First-principles data

Sr2CaNiSi [P-6m2], wavelength: 633, thickness: 10 by DFT (PBEsol) -> plasma energy (minimum over polarisation directions) 0.92 eV, intermediate-to-maximum principal plasma frequency ratio 1, reflectance (633 nm) 60 %, −ε′/ε″ (633 nm) 0.95, L* 80, CIELAB a* 1
Pt₂SbTe [No. 187] by r²SCAN+rVV10 -> plasma energy (minimum over polarisation directions) 6.12 eV
Ag4TeS7 [Pm] by r2SCAN meta-GGA -> plasma energy (minimum over polarisation directions) 3.89 eV, solar-weighted absorptance of a planar surface 50 %, daylight transmittance at a film thickness of 200 nm 4 %
cesium magnesium indium phosphide (Cs₂Mg₄In₂P₃) [No. 139], wavelength: 633, thickness: 10 by r2SCAN meta-GGA -> plasma energy (minimum over polarisation directions) 0.42 eV, spectral width of the transparent region above the lowest plasmon frequency 0.87 eV, reflectance (633 nm) 54 %, −ε′/ε″ (633 nm) 0.00, L* 63, CIELAB a* 22
Na-Ba-Ni-Ga compound NaBaNiGa [No. 63], wavelength: 633, thickness: 10 by DFT (PBEsol) -> plasma energy (minimum over polarisation directions) 1.85 eV, intermediate-to-maximum principal plasma frequency ratio 1, reflectance (633 nm) 54 %, −ε′/ε″ (633 nm) 0.45, L* 77, CIELAB a* -3
CaTl5PbH [P4/nmm], wavelength: 633, thickness: 10 by r²SCAN+rVV10 -> plasma energy (minimum over polarisation directions) 0.56 eV, reflectance (633 nm) 74 %, −ε′/ε″ (633 nm) 1.08, L* 88, CIELAB a* 1, b* 2
zinc acetylide (ZnC₂) [No. 187], wavelength: 633, thickness: 10 by r2SCAN meta-GGA -> plasma energy (minimum over polarisation directions) 0.06 eV, reflectance (633 nm) 36 %, −ε′/ε″ (633 nm) 0.00, L* 60, CIELAB a* 12, b* -17
Cd3Si8C8 [P3m1], wavelength: 450, thickness: 10 by r2SCAN meta-GGA -> plasma energy (minimum over polarisation directions) 0.00 eV, intermediate-to-maximum principal plasma frequency ratio 1, reflectance (450 nm) 22 %, −ε′/ε″ (450 nm) 0.05, L* 82, CIELAB a* -10